Calculated properties

Within r2SCAN+rVV10, Ni7GeC32O32 [R3, #146] is found to have an E_f of -0.6 eV/atom. Within r²SCAN, SrRu3O9 [P6/mmm] is found to have a net spin moment of 0.0 μB/atom. Within r²SCAN, β-TaBiO4 is found to have a clamped-ion dielectric permittivity ε(∞) of 5.61, a frequency of the softest optical mode at the Brillouin-zone center of 46 1/cm and a maximum phonon frequency ω_max at Γ (with NAC) of 910 1/cm. Within r2SCAN+U, Mg2V3O8 [P63mc] is found to have a modulus of rigidity of 69 GPa and a Young's modulus E of 181 GPa. Within r2SCAN+rVV10, a neutral Se vacancy (V_Se) in Ga2BaSe4 [Cccm, #66] is found to have a net magnetic moment of the vacancy supercell relative to the pristine supercell of 0.00 Bohr magnetons. BN [P63/mmc, #194] was studied in DD-r2SCANH, where its calculated bandgap energy equals 6.1 eV. Experimentally, BN (P63/mmc) has a band gap of 6.4 eV (hexagonal, approximate). A (100)-oriented surface of Ni2LaSbAs [P4/nmm, #129] was studied in RPBE, where its E_ad of H using RPBE equals -0.468 eV, its RPBE adsorption energy of CO equals -1.51 eV and its ΔE_H* − ΔE_CO* from RPBE equals 1.04 eV. PdSiS3 [C2/m, #12] was studied in r2SCAN+rVV10, where its volume equals 21 Å3/atom. A (100)-oriented surface of Bi4Au2K [P42/mnm, #136] was studied in r²SCAN, where its E_ads of OH (r2SCAN) equals -0.12 eV, its E_ads of OOH (r2SCAN) equals 3.29 eV and its r2SCAN adsorption energy difference (OH minus OOH) equals -3.408 eV. Within r²SCAN, TbNaO2 [R-3m, #166] is found to have an E_f of -3.0 eV/atom. A (100)-oriented surface of Ce3AsS3 [P213, #198] was studied in r²SCAN (remark: on (100), with the saddle 0.41 eV below the gas), where its r2SCAN E_act for surface dissociation of NH3 (gas-phase initial state) equals 0.00 eV. TiCa6O8 [Fm-3m, #225] was studied in HSE, where its net spin moment equals 0.0 μB/atom. SnTl2O3 [Pnma, #62] was studied in the study of doping limits (r2SCAN, against HSE06's band edges), where its upper limit of the Fermi level under n-type doping, measured down from the CBM equals -0.05 eV and its p-type pinning level E_pin − E_VBM equals -0.13 eV. BiGdTe3 [R-3m, #166] was studied in r2SCAN+rVV10, where its net spin moment equals 0.0 μB/atom. Within r²SCAN, RuBiO4 [P-1, #2] is found to have a net spin moment of 0.0 μB/atom. A Fe interstitial (Fe_i) in m-HfO2 was studied in r2SCAN, against HSE06's band edges, where its donor CTL below the CB minimum equals 1.43 eV, its acceptor CTL w.r.t. VBM equals 4.65 eV and its deepest defect transition level, from the nearer of the VBM and CBM equals 2.45 eV. Within r²SCAN, a (110)-oriented surface of FeZrSb [F-43m, #216] is found to have a surface energy γ of 1.4 J m⁻². Within r²SCAN, Pd5Ag2Bi [I4/mmm] is found to have a volume of 17 Å3/atom. A Se atom occupying a vanadium lattice site (Se_V) in V2Bi24O41 [P222, #16] was studied in r2SCAN, against HSE06's band edges, where its donor CTL below the CB minimum equals 1.37 eV, its acceptor CTL w.r.t. VBM equals 1.43 eV and its deepest defect transition level, from the nearer of the VBM and CBM equals 1.37 eV. Ni5Na4O10 [P-1, #2] was studied in r2SCAN+U, where its modulus of rigidity equals 70 GPa and its Young's modulus E equals 176 GPa. Within r2SCAN+U, a neutral W vacancy in InWO4 [Cmmm] is found to have a net magnetic moment of the vacancy supercell relative to the pristine supercell of -6 Bohr magnetons. Within r2SCANh, pyrite-type ZnSe2 is found to have a net spin moment of 0.0 μB/atom. Within r2SCAN+rVV10, Bi3Ba6O2 [I4/mmm, #139] is found to have an E_surf for the lowest-energy termination of the most easily formed face of 0.32 J m⁻² and a work function of the most stable termination of the lowest-energy surface of 3.30 eV. Within r²SCAN, rock-salt ZrN (face: (1 1 1), rich: Zr) is found to have an E_surf of the energetically preferred (111) termination in the Zr-rich limit of 2.08 J m⁻² and a Φ of the (111) surface (lowest-energy termination, Zr-rich limit) of 4.50 eV.